Computed values

Calculations on an O atom (neighbours Ga at 1.81 Å (which has 4 O), Zn at 1.96 Å (4 O), In at 2.00 Å (4 O); 2.56 Å from the defect) at an O vacancy (charge +2; the missing O was bonded to 2 In and 1 Zn; nearest metals In at 2.0 Å, In at 2.1 Å, Zn at 2.8 Å, Zn at 3.5 Å and Ga at 3.6 Å) in amorphous InGaZnO4 with r2SCAN with a full core hole (remark: such values missed their lab check; a learned potential made the glass; includes a lasting rearrangement of the glass) yield an O K-edge absorption onset shift relative to the same atom without the defect of -0.83 eV and an O K-edge NEXAFS centroid shift referenced to the same atom without the defect of -0.04 eV.